| Formula | Symmetry | Case | Functional | Remark | Result |
|---|---|---|---|---|---|
| Ti2CuAlPt | Amm2, no. 38 | - | r²SCAN | doubtful: it includes the strain energy of another functional's geometry | energy of mixing from Ti2CuAl2 and Ti2CuPt2 in the I4mm structure -38.41 meV/atom |
| ordered Zn0.1Cd0.3Hg0.6S0.4Te0.6 | Pm, no. 6 | - | Stillinger-Weber (force field) | - | bulk modulus 50 GPa |
| WMoCu2Al8 | P312 | neutral B interstitial, 36-atom cell, from the pure elements | r2SCAN+SOC | doubtful: it includes the strain energy of another functional's geometry | formation energy 0.49 eV |
| LaCo | P6_3/mmc, no. 194 | iridium incorporated on the cobalt sublattice, 1 out of 16 | PBEsol+DMFT | - | largest lasting moment of a d shell in the paramagnet 0.504 μB; largest instantaneous moment of a d shell 1.483 μB |
| VPd | P4/nmm, no. 129 | - | rMS-RPBEl | - | density of states within about 0.4 eV of the Fermi level 0.965 states/eV per atom |
| ordered Hg0.25Zn0.75Se0.125S0.875 | P1, no. 1 | dopant pair: middle | GGA-PBEsol | - | interaction energy of the pair (negative for attraction) 0.072 eV |
| CsRb2Cr3Se6 | Cm, no. 8 | - | PBEsol+U+SOC | - | net magnetic moment 0.75 μB/atom |
| SrZnGa2Sn | Imm2 | (100) surface, 8.9 Å film | r²SCAN | - | mean distance to the nearest neighbour 2.780 Å; distance between the film's outermost nuclei 7.231 Å; shortest distance between two atoms 2.535 Å |
| HoOH | F-43m | (110) surface, 5.5 Å film | HSE | - | largest spin moment on one atom 3.941 μB |
| RuGaF6 | R-3, no. 148 | neutral copper at an interstitial site, 32-site supercell, all Δμ = 0 relative to the elemental phases | r²SCAN | - | formation energy 2.15 eV |
| HfZr3P4 | P3m1 | neutral P vacancy (site 4 of 4), 32-atom cell, from the pure elements | HSE | doubtful: it includes the strain energy of another functional's geometry | formation energy 4.16 eV |
| La3InGe | Fmmm, no. 69 | - | LDA | - | density of states within about 0.2 eV of the Fermi level 0.838 states/eV per atom |
| VNi2Ge (010) surface | P2_1/m, no. 11 | 3.8 Å thin film | GGA-PBEsol | - | surface energy 1.91 J/m2 |
| Ag8PdZnAl2 | P4mm | middle pair | r²SCAN | - | shortest distance between the two Pd atoms 3.952 Å |
| n = 2 Ruddlesden–Popper Sr3Ti2O7 | - | molybdenum incorporated on the strontium sublattice (12-fold site), dopant: Mo, 16.7% | r²SCAN | doubtful: the cell isn't fully relaxed | net spin moment of the cell 2 μB; largest spin moment on one atom 1.392 μB |
| UH2O4 | Cmce | neutral O interstitial, 56-atom cell, from the pure elements | r²SCAN | - | formation energy 1.42 eV |
| Sn5Si6Ge | P1, no. 1 | - | MACE-MPA-0 (machine-learned potential) | doubtful: the cell and its end members may not have kept one structure | energy of mixing from SiGe and SnSi in the P21 structure 8.982 meV/atom |
| Au3Ag4 | C2/m, no. 12 | - | EAM (force field) | - | shear modulus (Hill average) 19.04 GPa; Young's modulus (Hill average) 54.15 GPa; Poisson's ratio (Hill average) 0.422; longitudinal speed of sound in a polycrystal 3.177 km/s; transverse speed of sound in a polycrystal 1.167 km/s; elastic Debye temperature 152.4 K |
| ScPb2 | P2_1/m, no. 11 | - | GGA-PBEsol | - | elastic Debye temperature 189.6 K |
| Hf5ZrSn2Ge | Amm2 | - | GGA-PBEsol | - | volume 20.8 Å³/atom |
| Mg3La | - | (0001)-cut slab, around 8 angstroms thick, outermost lanthanum swapped out for cadmium | vdW-DF-cx | - | work function 2.87 eV |
| HfCoNiIn | F-43m, no. 216 | - | LDA | - | net magnetic moment 0.12 μB/atom |
| Mo3S5Te | - | neutral sulfur monovacancy (site 4 of 5) in a sheet, 27-atom supercell | MS0 | doubtful | ionization energy 5.39 eV |
| ordered ScAs0.5Sb0.5 | P4/mmm, no. 123 | bismuth incorporated on the arsenic sublattice, 1 out of 8 | optB86b-vdW | - | density of states within about 0.4 eV of the Fermi level 0.196 states/eV per atom |